gaseous BCl2(NHMe), name: dichloro(methylamino)borane / r2SCAN-D4//ωB97X-D3(BJ) (remark: not checked against measurements) / adiabatic ionization energy: 9.41 eV
gaseous BEt, name: ethylboron / PBE0-D3(BJ)//ωB97X-D3(BJ) (remark: not checked against measurements) / adiabatic ionization energy (the cation is rearranged): 8.15 eV
gaseous Rh(CO)(PH3), name: carbonyl(phosphine)rhodium / PBE0-D3(BJ)//ωB97X-D3(BJ) (remark: not checked against measurements; a ground state's spin is unsure) / adiabatic ionization energy: 7.00 eV
gaseous CrOBr, name: bromooxochromium / CCSD(T)//ωB97X-D3(BJ) (remark: not checked against measurements; a ground state's spin is unsure; spin-contaminated) / adiabatic ionization energy: 9.03 eV
gaseous Ru(OAc)3, name: tris(acetato)ruthenium / ωB97M-V//ωB97X-D3(BJ) (remark: not checked against measurements) / adiabatic ionization energy: 8.25 eV / vertical electron affinity: 1.57 eV / adiabatic electron affinity: 1.98 eV / anion vertical detachment energy: 2.29 eV
gaseous RhO(OH)2, name: dihydroxooxorhodium / r2SCAN-D4//ωB97X-D3(BJ) (remark: not checked against measurements; a ground state's spin is unsure) / adiabatic ionization energy: 9.76 eV / adiabatic electron affinity: 1.77 eV / anion vertical detachment energy: 1.88 eV
gaseous OF2, name: oxygen difluoride / CCSD(T)//ωB97X-D3(BJ) / adiabatic ionization energy: 13.08 eV
gaseous PCl2Br, name: bromodichlorophosphine / r2SCAN-D4//ωB97X-D3(BJ) (remark: not checked against measurements) / adiabatic ionization energy: 9.37 eV / adiabatic electron affinity: 1.65 eV / anion vertical detachment energy: 3.58 eV
gaseous CF2I, name: difluoroiodomethyl radical / B2GP-PLYP-D3(BJ)//ωB97X-D3(BJ) / adiabatic ionization energy: 8.08 eV
gaseous N2H, name: diazenyl radical / CCSD(T)//ωB97X-D3(BJ) (remark: the neutral has a lower form) / adiabatic ionization energy: 8.18 eV
gaseous CH3CHF, name: 1-fluoroethyl radical / PBE0-D3(BJ)//ωB97X-D3(BJ) / adiabatic ionization energy: 7.92 eV
gaseous Hf(SiCl3)Cl2, name: dichloro(trichlorosilyl)hafnium / ωB97M-V//ωB97X-D3(BJ) (remark: not checked against measurements) / adiabatic ionization energy (the cation is rearranged): 6.04 eV
gaseous O2, name: oxygen / CCSD(T)//ωB97X-D3(BJ) / adiabatic ionization energy: 12.03 eV / adiabatic electron affinity: 0.40 eV
gaseous WF6, name: tungsten hexafluoride / CCSD(T)//ωB97X-D3(BJ) (remark: not checked against measurements) / adiabatic ionization energy: 13.86 eV / vertical electron affinity: 2.59 eV / adiabatic electron affinity: 3.16 eV / anion vertical detachment energy: 3.65 eV